Simulation summary

formula  space group  case  method  remark  result
tetragonal WIr  P4/mmm, No. 123  (110) surface, 9.7 Å film  GAM  -  density of states within about 0.2 eV of the Fermi level 0.847 states/eV per atom
monoclinic Sn4HfZr3S12  Pm, No. 6  -  CAM-B3LYP  -  calculated band gap 4.52 eV
trigonal Ge3Si2C  P3m1, No. 156  -  DFT-r2SCAN  -  density of states within about 0.2 eV of the Fermi level 0.090 states/eV per atom
tetragonal nickel aluminate  I41/amd, No. 141  Al-site Sc (Sc_Al), 1 in 8  DFT (LDA)  doubtful: it includes the strain energy of another functional's geometry  substitution energy -0.50 eV
rhombohedral Sc8C3Se3O  R-3m, No. 166  C-site N (N_C), 1 in 6  HISS  -  density of states within about 0.4 eV of the Fermi level 0.297 states/eV per atom
hexagonal BaCuSb  P63/mmc, No. 194  Sb-site Si (Si_Sb), 1 in 8  DFT-HSE06  -  calculated gap between filled and empty levels 0.000 eV
tetragonal Zr2AuAg  P4/mmm, No. 123  (110) surface, 6.5 Å film  HSEsol+SOC  doubtful: it includes the strain energy of another functional's geometry  surface energy 1.53 J/m²
hexagonal Nb3Zr3GeSi2  P-62m, No. 189  -  DFT-r2SCAN  -  density of states within about 0.4 eV of the Fermi level 0.587 states/eV per atom
tungstenite (tungsten disulfide)  P63/mmc, No. 194  W-site Li (Li_W), 1 in 8  r²SCAN+D3(BJ)  -  substitution energy 4.01 eV
monoclinic TlInTiF6  Cm, No. 8  (010) surface, 6.0 Å film  DFT-r2SCAN  -  surface energy 0.12 J/m²
orthorhombic CaAg2Sn  Pmmn, No. 59  -  DFT-r2SCAN  doubtful: it relaxed to a cell whose proportions differ from the given one's by over 8%  lowest optical phonon at the zone centre (negative if imaginary) 58.07 cm⁻¹
trigonal NbMo3Se6Te2  P3m1, No. 156  -  HSE03  -  density of states within about 0.4 eV of the Fermi level 0.227 states/eV per atom
monoclinic ScBiS2  C2/c, No. 15  (010) surface, 3.6 Å film  PET-OMat-S (machine-learned potential)  -  surface energy 0.44 J/m²
EuH2  Pnma  (001) surface, 10.4 Å film  BEEF-vdW  -  largest spin moment on one atom 6.652 μB
Sc2In3  P4/m  (100) surface, 3.5 Å film  HISS  -  calculated band gap 0.00 eV
triclinic V2O3F3  P1, No. 1  vanadium-site Nb (Nb_V) (site 1 of 4), 1 in 12  SOGGA  doubtful: it includes the strain energy of another functional's geometry  substitution energy -1.11 eV